Ta diffusion along the coincidence interface of Mo(001) with TiN(001), 8:9 coincidence cell, rotation angle 45°, TiN strained by -0.7% and -0.7%
functional: DFT-r2SCAN
remark: this method missed its lab check; an idealized interface
diffusion barrier of the Ta_MoV_Mo pair along [010]: 1.95 eV
diffusion barrier of the Ta_MoV_Mo pair along [-100]: 1.95 eV